Simulation summary

| formula | symmetry | system | theory | remark | result |
|---|---|---|---|---|---|
| triclinic AuLa3S6 | P-1, No. 2 | - | DFT-r2SCAN | - | calculated Eg (direct) 1.245 eV |
| Ir2CuZn5 | I4/mmm | - | r2SCAN+rVV10 | - | formation energy from the elements -0.2 eV per atom |
| tetragonal BaFGeSc | P4/nmm, No. 129 | (110) in-plane biaxial strain of +1% | SevenNet-0 (machine-learned potential) | - | volume 25 Å^3/atom |
| monoclinic Al2BiSbTe4 | P2/m, No. 10 | pressurized to 3 GPa | HSEsol | without LO-TO splitting | top zone-centre optical mode 277 cm⁻¹ |
| orthorhombic NiOZr3 | Cmcm, No. 63 | (001) in-plane biaxial strain of -1% | DFT-PBEsol | - | volume 15 Å^3/atom |
| LaZnGe | P6/mmm | - | BLYP | - | electronic density of states near the Fermi level (within about 0.2 eV) 0.747 states/eV per atom |
| rhombohedral HfLu2MgO6 | R-3, No. 148 | - | r2SCAN-L | - | calculated Eg (direct) 4.579 eV |
| tetragonal BrNTh | P4/nmm, No. 129 | - | DFT-HSE06 | - | calculated Eg (direct) 3.705 eV |